r²SCAN+rVV10 predicts that the removal of one surface atom as SiBr(g) on 4H-SiC(0001), with one H on each top Si atom, after replacing 6.1 H per nm² by Br (0.98 nm² cell) (remark: not checked against measurements; an upper bound; on the hexagonally stacked one of this polytype's two terraces) has an energy of removal at the most favourable site found, using surface ligands where any are needed of 8.88 eV. rev-vdW-DF2//r²SCAN+rVV10 gives the removal of one surface atom as H2O(g) on rearranged form of fluorinated α-Al2O3(1-102), with terminal F and bridging F, after adsorbing 3.3 HF per nm² (1.22 nm² cell) (remark: not checked against measurements; a rebuilt layer, which a real surface needn't reach; an upper bound) an energy of removal at the most favourable site found, using surface ligands where any are needed of 2.67 eV. rev-vdW-DF2//r²SCAN+rVV10 gives the removal of one surface atom as SiCl4(g) on rearranged form of bare β-Si3N4(0001), after adsorbing 9.3 Cl per nm² (1.50 nm² cell) (remark: not checked against measurements; a rebuilt layer, which a real surface needn't reach; an upper bound) an energy of removal at the most favourable site found, using surface ligands where any are needed of 1.70 eV. r²SCAN+rVV10 predicts that the removal of one surface atom as Au(g) on F-covered Au(111) at a coverage of 3.4 F atoms/nm², starting from the clean surface (0.87 nm² cell) (remark: not checked against measurements; an upper bound) has an energy of removal at the most favourable site found, using surface ligands where any are needed of 4.20 eV. HSE06//r²SCAN+rVV10 gives the removal of one surface atom as ZrCl4(g) on rearranged form of bare monoclinic ZrO2(001), after adsorbing 5.6 HCl per nm² (1.07 nm² cell) (remark: not checked against measurements; a rebuilt layer, which a real surface needn't reach; an upper bound) an energy of removal at the most favourable site found, using surface ligands where any are needed of 2.85 eV. r²SCAN+rVV10 gives the removal of one surface atom as GeCl4(g) on Ge(111), with one Cl on each top Ge atom, after adsorbing 1.6 Cl per nm² (1.25 nm² cell) (remark: not checked against measurements; a rebuilt layer, which a real surface needn't reach; an upper bound) an energy of removal at the most favourable site found, using surface ligands where any are needed of 1.59 eV. RPBE//r²SCAN+rVV10 gives the removal of one surface atom as TiCl4(g) on SrTiO$_3$(001) (tetragonal, TiO$_2$-terminated), bare before adsorption of 5.0 HCl per nm² (1.21 nm² cell) (remark: not checked against measurements; a rebuilt layer, which a real surface needn't reach; an upper bound) an energy of removal at the most favourable site found, using surface ligands where any are needed of 2.37 eV.